Calculated properties

α-Al2O3 (space group R-3c), Rh on Al's site, charge -1, spin 1/2, about C1 symmetry, nucleus: O with 3 Al at 1.78 to 1.93 Å and 1 Rh at 2.21 Å, 2.21 Å from the atom with the most spin
functional: PBEsol on HSE06 geometries
¹⁷O hyperfine coupling (Axx + Ayy + Azz)/3: -81.0 MHz
A_dip(¹⁷O) (A∥ = A_iso + 2A_dip): -17.5 MHz
nuclear quadrupole coupling constant of ¹⁷O: 2.07 MHz
site spin magnetisation (Voronoi-cell integration): 0.110 electrons

m-zirconia, Cl_{O}-Ta_{Zr} complex, charge 0, spin 1, on the O site with 3 Zr at a mean 2.09 Å, about C1 symmetry, nucleus: O with 3 Zr at 2.15 to 2.21 Å and 1 Ta at 2.16 Å, 2.16 Å from the atom with the most spin
functional: r2SCAN on HSE06 geometries
remark: in a test radical the isotropic part was over 25% off the all-electron value
¹⁷O hyperfine coupling (Axx + Ayy + Azz)/3: -3.70 MHz
A_dip(¹⁷O) (A∥ = A_iso + 2A_dip): 2.22 MHz

monoclinic hafnium oxide (space group P21/c), Ag_{i} defect, charge 0, spin 1/2, about C1 symmetry, nucleus: O with 3 Hf at 2.03 to 2.15 Å, 2.56 Å from the atom with the most spin
functional: r2SCAN on HSE06 geometries
remark: this charge is never the stable one; in a test radical the isotropic part was over 25% off the all-electron value
¹⁷O hyperfine coupling (Axx + Ayy + Azz)/3: -14.8 MHz
A_dip(¹⁷O) (A∥ = A_iso + 2A_dip): -7.25 MHz